DFT results

Crystal; Space group; Functional; Remark; ΔEf [eV atom⁻¹]
ReSSe; P-6m2; r2SCAN+rVV10; doubtful: it includes the strain energy of another functional's geometry; -0.24